Calculated properties

formula; space group; case; functional; remark; result
AgCuHgSiS4; No. 82; Hg_Ag defect; r2SCAN with HSE06 band edges; -; "(+/0) donor level above the valence band 1.45 eV; donor ionization energy (+/0) 0.01 eV"
Sm2Cr2C3(001) surface; No. 12; Sm-terminated, with C beneath; r2SCAN; 4f moments left out; sphere-integrated magnetic moment of the topmost chromium atoms 0.31 Bohr magnetons